crystal	space group	theory	remark	result
Sc4V6C9	Cm	r²SCAN	-	B0 214 GPa
Zn4OTe2S	I-4	HSE06+D3	-	calculated direct band gap 1.77 eV; calculated energy gap including spin-orbit interaction 1.67 eV; mass density 5.74 g/cm3; formation energy ΔEcp relative to the most competing phases 108 meV atom⁻¹
PdZr2AsTe2	R-3m	r²SCAN	-	magnetic moment 0.0 μB per atom
CeZr2N4(1 3 0)	Cmcm	r²SCAN	-	ionization energy 3.6 eV
Zn2GaAlAs2S2(0 1 0)	Pm	r²SCAN	-	surface energy σ 0.8 J/m2
tungsten(VI) oxide(01-12)	R3c	r²SCAN	may be polar	surface energy σ 2.5 J/m2
Mo5Al22	Fdd2	r²SCAN	-	formation energy -0.3 eV/atom
Mg3Zn12AlOF31	P1	r²SCAN+rVV10	-	formation energy -2.9 eV/atom
Cu2ZnGeTeS3	Cm	r²SCAN+rVV10	-	B0 76 GPa
Cu2Ta4O11	P-1	r²SCAN	-	volume per atom 12 Å³/atom
SrCa3Ga4Al2O12(O2)	Cm	HSE06	-	magnetic moment 0.0 μB per atom
CeBiHf6Si8O32	I-4	r²SCAN	-	volume per atom 10 Å³/atom
Co2Ge3SbO12	P21	r²SCAN+U	-	magnetic moment 0.0 μB per atom
aluminum monotelluride	P63/mmc	HSE06 with spin-orbit coupling	-	calculated band gap 1.4 eV
Li3DyAs2	P-3m1	r²SCAN	another defect is cheaper	energy cost of the most favourable interchange of two atoms of different species 2.20 eV
Mg2HfTiN4	C2	an optimally tuned hybrid (PBE-based)	-	tuned fraction of short-range exact exchange 17.5 %; ⟨r²⟩ − ⟨r⟩² of the Wannier function used for tuning 1.71 Å²